1. amorphous InGaZnO_x (In/Ga/Zn molar ratio 4/2/3), Zn atom (bonded to 4 O at 1.93 to 2.00 Å) (the higher in coupling of 2 such), defect-free, melt-quenched sample 3: DFT (r2SCAN) (remark: such values missed their lab check; a learned potential made the glass) ⁶⁷Zn quadrupolar coupling constant C_Q 12.9 MHz, electric-field-gradient (EFG) asymmetry η 0.63
2. amorphous InGaZnO_x (In/Ga/Zn molar ratio 3/1/2), Zn atom (bonded to 4 O; 2.99 Å from the defect) at interstitial H (charge -1; as a hydroxyl; nearest metals Zn at 2.3 Å, Zn at 2.5 Å, In at 2.8 Å, In at 2.8 Å and Zn at 2.9 Å): HSE06 on r2SCAN geometries (remark: such values missed their lab check; a learned potential made the glass; it may ionize in a larger cell; metals trap two of the electrons, and in HSE06 such forms are almost never as stable as charge +1) ⁶⁷Zn quadrupolar coupling constant C_Q -9.8 MHz
3. amorphous InGaZnO_x (In/Ga/Zn molar ratio 1/3/6), Zn atom (bonded to 4 O; 2.35 Å from the defect) at interstitial H (charge -1; as a hydroxyl; nearest metals Zn at 2.4 Å, Zn at 2.4 Å, Zn at 2.6 Å, Zn at 2.7 Å and In at 2.7 Å): LAK on r2SCAN geometries (remark: such values missed their lab check; a learned potential made the glass; it may ionize in a larger cell; metals trap two of the electrons, and in HSE06 such forms are almost never as stable as charge +1) ⁶⁷Zn quadrupolar coupling constant C_Q 10.6 MHz
4. amorphous InGaZnO_x (In/Ga/Zn molar ratio 2/2/1), Zn atom (bonded to 4 O at 1.90 to 2.18 Å), defect-free, melt-quenched sample 5: HSE06 on r2SCAN geometries (remark: such values missed their lab check; a learned potential made the glass) ⁶⁷Zn quadrupolar coupling constant C_Q -20.6 MHz
5. amorphous InGaZnO_x (In/Ga/Zn molar ratio 3/1/1), Zn atom (bonded to 5 O at 1.98 to 2.11 Å), defect-free, melt-quenched sample 2: HSE06 on r2SCAN geometries (remark: such values missed their lab check; a learned potential made the glass) ⁶⁷Zn quadrupolar coupling constant C_Q 16.8 MHz
6. a-InGaZnO₄ at a low density of 5.53 g/cm³, Zn atom (bonded to 5 O; 2.40 Å from the defect) at interstitial H (charge +1; as a hydroxyl; nearest metals Zn at 2.4 Å, Ga at 2.6 Å, Ga at 2.6 Å, In at 3.1 Å and Zn at 3.2 Å): DFT (r2SCAN) (remark: such values missed their lab check; a learned potential made the glass) ⁶⁷Zn quadrupolar coupling constant C_Q -18.8 MHz, electric-field-gradient (EFG) asymmetry η 0.58
7. indium zinc oxide (amorphous, 1 In per 1 Zn), Zn atom (bonded to 4 O; 3.40 Å from the defect) at an O vacancy (charge 0; the missing O was bonded to 3 In and 1 Zn; nearest metals In at 2.0 Å, In at 2.4 Å, Zn at 2.6 Å, In at 2.8 Å and Zn at 3.4 Å): DFT (r2SCAN) (remark: such values missed their lab check; a learned potential made the glass) ⁶⁷Zn quadrupolar coupling constant C_Q -15.8 MHz, electric-field-gradient (EFG) asymmetry η 0.70
8. amorphous InGaZnO_x (In/Ga/Zn molar ratio 1/1/2), Zn atom (bonded to 4 O at 1.96 to 2.00 Å), defect-free, melt-quenched sample 3: LAK on r2SCAN geometries (remark: such values missed their lab check; a learned potential made the glass) ⁶⁷Zn quadrupolar coupling constant C_Q -16.1 MHz
9. amorphous InGaZnO_x (In/Ga/Zn molar ratio 5/1/3), Zn atom (bonded to 5 O at 1.93 to 2.35 Å), defect-free, melt-quenched sample 1: HSE06 on r2SCAN geometries (remark: such values missed their lab check; a learned potential made the glass) ⁶⁷Zn quadrupolar coupling constant C_Q -28.2 MHz
10. gallium zinc oxide (amorphous, 1 Ga per 5 Zn), Zn atom (bonded to 4 O; 3.81 Å from the defect) at an O vacancy holding one H (charge +1; as H on metal; the missing O was bonded to 1 Ga and 3 Zn; nearest metals Zn at 1.5 Å, Zn at 2.1 Å, Zn at 2.1 Å, Ga at 2.4 Å and Zn at 3.4 Å): DFT (r2SCAN) (remark: such values missed their lab check; a learned potential made the glass) ⁶⁷Zn quadrupolar coupling constant C_Q 24.1 MHz, electric-field-gradient (EFG) asymmetry η 0.24
11. amorphous In-Zn oxide (In:Zn = 1:2), Zn atom (bonded to 4 O at 1.89 to 2.04 Å), defect-free, quenched sample 2: LAK on r2SCAN geometries (remark: such values missed their lab check; a learned potential made the glass) ⁶⁷Zn quadrupolar coupling constant C_Q -17.6 MHz
12. amorphous InGaZnO_x (In/Ga/Zn molar ratio 2/3/1), Zn atom (bonded to 4 O at 1.98 to 1.99 Å), defect-free, melt-quenched sample 2: LAK on r2SCAN geometries (remark: such values missed their lab check; a learned potential made the glass) ⁶⁷Zn quadrupolar coupling constant C_Q 3.2 MHz
13. amorphous InGaZnO_x (In/Ga/Zn molar ratio 2/1/3), Zn atom (bonded to 5 O at 1.94 to 2.43 Å), defect-free, melt-quenched sample 1: LAK on r2SCAN geometries (remark: such values missed their lab check; a learned potential made the glass) ⁶⁷Zn quadrupolar coupling constant C_Q -19.6 MHz
14. amorphous InGaZnO_x (In/Ga/Zn molar ratio 1/1/4), Zn atom (bonded to 4 O at 1.92 to 2.05 Å), defect-free, melt-quenched sample 3: r2SCAN with semicore states (remark: such values missed their lab check; a learned potential made the glass) ⁶⁷Zn quadrupolar coupling constant C_Q 16.1 MHz
15. amorphous InGaZnO_x (In/Ga/Zn molar ratio 2/1/1), Zn atom (bonded to 4 O; 2.42 Å from the defect) at interstitial H (charge -1; as H on metal; nearest metals In at 1.8 Å, In at 2.3 Å, Zn at 2.4 Å, Zn at 3.0 Å and Zn at 3.1 Å): HSE06 on r2SCAN geometries (remark: such values missed their lab check; a learned potential made the glass; usually not the lowest form at this charge) ⁶⁷Zn quadrupolar coupling constant C_Q 17.8 MHz
16. amorphous InGaZnO_x (In/Ga/Zn molar ratio 1/3/2), Zn atom (bonded to 4 O at 1.90 to 2.00 Å), defect-free, melt-quenched sample 3: LAK on r2SCAN geometries (remark: such values missed their lab check; a learned potential made the glass) ⁶⁷Zn quadrupolar coupling constant C_Q 19.0 MHz
17. amorphous In-Ga-Zn oxide (In:Ga:Zn = 2:1:2), Zn atom (bonded to 4 O at 1.87 to 2.16 Å), defect-free, quenched sample 4: r2SCAN with semicore states (remark: such values missed their lab check; a learned potential made the glass; the sign means little, as η is near 1) ⁶⁷Zn quadrupolar coupling constant C_Q -27.5 MHz
18. amorphous In-Zn oxide (In:Zn = 5:1), Zn atom (bonded to 4 O at 1.91 to 2.03 Å), defect-free, quenched sample 1: LAK on r2SCAN geometries (remark: such values missed their lab check; a learned potential made the glass) ⁶⁷Zn quadrupolar coupling constant C_Q 19.7 MHz
19. amorphous In-Zn oxide (In:Zn = 1:3), Zn atom (neighbours O at 1.91, 1.94 and 2.05 Å; nearest metal Zn at 2.74 Å; 3.91 Å from the defect) at interstitial H (charge +1; as a hydroxyl; nearest metals Zn at 2.3 Å, Zn at 2.4 Å, Zn at 2.5 Å, Zn at 2.6 Å and Zn at 2.7 Å): HSE06 on r2SCAN geometries (remark: such values missed their lab check; a learned potential made the glass) ⁶⁷Zn quadrupolar coupling constant C_Q 40.2 MHz, electric-field-gradient (EFG) asymmetry η 0.74
20. amorphous InGaZnO_x (In/Ga/Zn molar ratio 5/1/6), Zn atom (bonded to 5 O at 2.02 to 2.12 Å), defect-free, melt-quenched sample 3: HSE06 on r2SCAN geometries (remark: such values missed their lab check; a learned potential made the glass) ⁶⁷Zn quadrupolar coupling constant C_Q 12.0 MHz
21. amorphous InGaZnO_x (In/Ga/Zn molar ratio 10/1/1), Zn atom (neighbours O at 1.87, 1.91, 1.96 and 2.12 Å; nearest metal In at 3.01 Å; 2.76 Å from the defect) at interstitial H (charge +1; as a hydroxyl; nearest metals In at 2.5 Å, In at 2.6 Å, Zn at 2.8 Å, In at 3.1 Å and Ga at 3.3 Å): LAK on r2SCAN geometries (remark: such values missed their lab check; a learned potential made the glass; the sign means little, as η is near 1) ⁶⁷Zn quadrupolar coupling constant C_Q 25.7 MHz, electric-field-gradient (EFG) asymmetry η 0.92
22. gallium zinc oxide (amorphous, 5 Ga per 1 Zn), Zn atom (bonded to 4 O at 1.86 to 2.06 Å), defect-free, melt-quenched sample 2: DFT (r2SCAN) (remark: such values missed their lab check; a learned potential made the glass) ⁶⁷Zn quadrupolar coupling constant C_Q 24.6 MHz, electric-field-gradient (EFG) asymmetry η 0.77
23. gallium zinc oxide (amorphous, 1 Ga per 2 Zn), Zn atom (bonded to 5 O at 1.92 to 2.30 Å), defect-free, melt-quenched sample 2: DFT (r2SCAN) (remark: such values missed their lab check; a learned potential made the glass; the sign means little, as η is near 1) ⁶⁷Zn quadrupolar coupling constant C_Q 15.3 MHz, electric-field-gradient (EFG) asymmetry η 0.90